{"compound": "Pd3PtGe2Si2", "space_group": "Pm", "system": "+1% uniaxial strain along [100], other dimensions held", "method": "DFT (PBE)", "density of states within about 0.2 eV of the Fermi level [states/eV per atom]": 0.278}
{"compound": "CrB-type CaSi", "space_group": "Cmcm", "method": "SCAN", "density of states within about 0.2 eV of the Fermi level [states/eV per atom]": 0.385}
{"compound": "beta-Ti3Au", "system": "(001) biaxial strain, ε = +1.6%", "method": "DFT-LDA", "density of states within about 0.2 eV of the Fermi level [states/eV per atom]": 1.052}
{"compound": "dyscrasite (Ag3Sb)", "space_group": "No. 25", "system": "uniaxial ε_[001] = +2%, ε⊥ = 0", "method": "DFT (PBEsol)", "density of states within about 0.2 eV of the Fermi level [states/eV per atom]": 0.284, "mean Fermi velocity [10⁵ m/s]": 9.362, "energy relative to the unstrained cell [meV/atom]": 2.746, "uniaxial stress, positive in tension [GPa]": 2.310}